With DD-PBE0 on HSE06 geometries, we obtain for a Mg_{B}-H_{i} pair in c-BN (charge +1, spin 1/2, about Cs symmetry, nucleus: H with 1 N at 1.00 Å, part of the defect, 3.92 Å from the atom with the most spin) (remark: probably depends on the cell's size) a ¹H isotropic hyperfine coupling constant of -0.97 MHz, a ¹H anisotropic hyperfine constant b (A∥ = a + 2b) of 0.70 MHz and a N↑ − N↓ in the atom's Voronoi cell of 0.000 electrons.
Calculations on a Si_{Ga}-H_{i} pair in Ga1 P1 (charge +1, spin 1/2, about C3v symmetry, nucleus: H with 1 P at 1.62 Å and 1 Si at 1.63 Å, part of the defect, 1.62 Å from the atom with the most spin) with DD-PBE0 on HSE06 geometries (remark: this charge is never the stable one) yield a ¹H isotropic hyperfine coupling constant of -53.8 MHz, a ¹H anisotropic hyperfine constant b (A∥ = a + 2b) of 25.5 MHz and a N↑ − N↓ in the atom's Voronoi cell of 0.146 electrons.
With PBEsol on HSE06 geometries, we obtain for a v_{Y}-H_{i} pair in cubic Y2O3 [Ia-3] (charge -1, spin 1/2, on the Y site with 6 O at a mean 2.28 Å, about C1 symmetry, nucleus: H with 1 O at 0.97 Å, part of the defect, 3.84 Å from the atom with the most spin) (remark: this charge is never the stable one) a ¹H isotropic hyperfine coupling constant of -0.04 MHz, a ¹H anisotropic hyperfine constant b (A∥ = a + 2b) of 1.01 MHz and a N↑ − N↓ in the atom's Voronoi cell of -0.001 electrons.
With HSE06, we obtain for a Ga_{Hf}-H_{i} pair in Hf1 O4 Zr1 [Pc] (polar orthorhombic phase, Hf and Zr in alternate (001) planes, charge +1, spin 1/2, about C1 symmetry, nucleus: H with 1 O at 0.98 Å and 1 Zr at 2.42 Å, part of the defect, 3.43 Å from the atom with the most spin) (remark: a lower, rearranged state exists) a ¹H isotropic hyperfine coupling constant of 0.06 MHz, a ¹H anisotropic hyperfine constant b (A∥ = a + 2b) of 1.61 MHz and a N↑ − N↓ in the atom's Voronoi cell of 0.001 electrons.
With PBEsol on HSE06 geometries, we obtain for a Be_{C}-H_{i} pair in cubic diamond (C) (charge 0, spin 1/2, about Cs symmetry, nucleus: H with 1 C at 1.10 Å and 1 Be at 1.25 Å, part of the defect, 1.65 Å from the atom with the most spin) (remark: probably depends on the cell's size) a ¹H isotropic hyperfine coupling constant of -7.27 MHz, a ¹H anisotropic hyperfine constant b (A∥ = a + 2b) of 9.95 MHz and a N↑ − N↓ in the atom's Voronoi cell of 0.023 electrons.
With DD-PBE0 on HSE06 geometries, we obtain for a La_{Al}-H_{i} pair in alpha-Al2O3 (charge 0, spin 1/2, about C1 symmetry, nucleus: H with 2 Al at 1.90 to 2.02 Å, 6 O at 1.97 to 2.15 Å and 1 La at 2.82 Å, part of the defect and with the most spin) (remark: this charge is never the stable one) a ¹H isotropic hyperfine coupling constant of 1425 MHz, a ¹H anisotropic hyperfine constant b (A∥ = a + 2b) of 7.23 MHz and a N↑ − N↓ in the atom's Voronoi cell of 0.667 electrons.
With HSE06, we obtain for a Sn_{Ga}-H_{i} pair in Ga1 N1 (charge +1, spin 1/2, about Cs symmetry, nucleus: H with 1 N at 1.03 Å, part of the defect, 3.57 Å from the atom with the most spin) (remark: this charge is never the stable one) a ¹H isotropic hyperfine coupling constant of 137 MHz, a ¹H anisotropic hyperfine constant b (A∥ = a + 2b) of 3.07 MHz, a N↑ − N↓ in the atom's Voronoi cell of 0.054 electrons, a l = 0 projected spin population in the atom's PAW sphere of 0.033 electrons and a p contribution to the site's PAW-sphere spin magnetisation of -0.001 electrons.
With r2SCAN on HSE06 geometries, we obtain for a C_{O}-H_{i} pair in Hf1 O2 [Pca2_1] (charge 0, spin 1/2, on the O site with 3 Hf at a mean 2.10 Å, about C1 symmetry, nucleus: H with 1 C at 1.10 Å and 3 Hf at 2.41 to 2.55 Å, part of the defect, 1.1 Å from the atom with the most spin) (remark: this charge is never the stable one; the electron may be partly the host's own) a ¹H isotropic hyperfine coupling constant of -19.0 MHz, a ¹H anisotropic hyperfine constant b (A∥ = a + 2b) of -16.1 MHz and a N↑ − N↓ in the atom's Voronoi cell of 0.056 electrons.
With HSE06, we obtain for a N_{O}-H_{i} pair in quartz-type GeO2 (charge +1, spin 1/2, about C1 symmetry, nucleus: H with 1 N at 1.04 Å, part of the defect, 1.04 Å from the atom with the most spin) a ¹H isotropic hyperfine coupling constant of -59.7 MHz, a ¹H anisotropic hyperfine constant b (A∥ = a + 2b) of 29.5 MHz, a N↑ − N↓ in the atom's Voronoi cell of 0.050 electrons, a l = 0 projected spin population in the atom's PAW sphere of -0.015 electrons and a p contribution to the site's PAW-sphere spin magnetisation of 0.007 electrons.
Calculations on F on O's site next to interstitial H in HfSiO4 [I41/amd] (charge -1, spin 1/2, about C1 symmetry, nucleus: H with 1 Si at 1.47 Å, part of the defect, 2.63 Å from the atom with the most spin) with HSE06 (remark: this charge is never the stable one) yield a ¹H isotropic hyperfine coupling constant of -15.3 MHz, a ¹H anisotropic hyperfine constant b (A∥ = a + 2b) of 8.03 MHz, a N↑ − N↓ in the atom's Voronoi cell of 0.077 electrons, a l = 0 projected spin population in the atom's PAW sphere of -0.004 electrons and a p contribution to the site's PAW-sphere spin magnetisation of 0.003 electrons.
Calculations on a Li_{Al}-H_{i} pair in Al1 N1 (charge 0, spin 1/2, about Cs symmetry, nucleus: H with 1 N at 1.01 Å and 1 Li at 1.83 Å, part of the defect, 2.77 Å from the atom with the most spin) with HSE06 yield a ¹H isotropic hyperfine coupling constant of 0.96 MHz, a ¹H anisotropic hyperfine constant b (A∥ = a + 2b) of 3.57 MHz and a N↑ − N↓ in the atom's Voronoi cell of 0.004 electrons.
With HSE06, we obtain for Al on Ti's site next to interstitial H in rutile TiO2 [P42/mnm] (charge -1, spin 1/2, about C1 symmetry, nucleus: H with 1 O at 0.98 Å, part of the defect, 5.56 Å from the atom with the most spin) a ¹H isotropic hyperfine coupling constant of 0.00 MHz, a ¹H anisotropic hyperfine constant b (A∥ = a + 2b) of 0.38 MHz and a N↑ − N↓ in the atom's Voronoi cell of 0.000 electrons.